Computed values

At the GGA-PBE level, WN (tungsten mononitride) (space group No. 12) (remark: doubtful: it includes the strain energy of another functional's geometry) shows an energy relative to the NiAs type structure of 79.46 meV/atom. According to GGA-PBE, GeSiN2O (space group No. 8) (under uniaxial strain of -0.5% in the [100] direction) has a mean electron mass of 0.45 m_e.